First-principles data

RPA@PBEsol predicts that L10 NiCo (remark: doubtful: it includes the strain energy of another functional's geometry) has a ΔH_mix from the Fm-3m end members Ni and Co of -19.98 meV atom⁻¹. RPA@PBEsol predicts that NiCo7 (Fm-3m, #225) (remark: doubtful: it includes the strain energy of another functional's geometry) has a ΔH_mix from the Fm-3m end members Ni and Co of -6.665 meV atom⁻¹. r2SCAN meta-GGA gives Ni7Co (Fm-3m, #225) (remark: doubtful: it includes the strain energy of another functional's geometry) a ΔH_mix from the Fm-3m end members Ni and Co of 2.607 meV atom⁻¹.